Compound & Space group & System & Method & DFT-RPBE adsorption energy E$_{ads}$ of H [eV] \\
\hline
Y2Ir2Al & Immm & (001) surface & RPBE & -0.37 \\